Computed values

Task: estimate the an optimally tuned hybrid with spin-orbit coupling result for Mg2GaSbO6 (space group R3).
Answer: calculated band gap 5.46 eV

Task: estimate the DFT (r2SCAN) result for Mn8Ir (space group I4/mmm).
Answer: shear modulus 59 GPa and Young's modulus 146 GPa

Task: estimate the DFT (r2SCAN) result for the (113) surface of VWNi6 (space group P4/mmm).
Answer: surface energy 2.78 J/m²

Q: What does rev-vdW-DF2 give for HfAs (space group Cmcm)?
A: The magnetic moment is 0.00 μB per atom.

Task: estimate the DFT (r2SCAN) result for B2 LiHg(210) surface.
Answer: work function 3.48 eV

Task: estimate the r2SCANh result for HgSn(BO3)2 (space group R-3).
Answer: calculated band gap 3.30 eV

Task: estimate the DFT (r2SCAN) result for Tl2Cu2SnS4 (space group Ibam).
Answer: shear modulus 13 GPa and Young's modulus 34 GPa

Q: What does DFT (r2SCAN) give for Hf3GeO8 (space group P-43m)?
A: The density is 9.57 g/cm³, the energy above competing phases is 13 meV/atom and the cohesive energy is 7.11 eV/atom.